Calculated properties

crystal & symmetry & functional & m$_e$* [m0] \\
\hline
Zr$_3$Pd$_4$Bi$_2$Sb$_2$ & I$\bar{4}$2m & DFT-r2SCAN & 0.72 \\
NaDyTe$_2$ & R$\bar{3}$m & r2SCAN+rVV10 & 0.45 \\
SbPSe3 & Pnma & r2SCAN+rVV10 & 0.17 \\
BiFe2InO6 & R3 & r2SCAN+U & 1.90 \\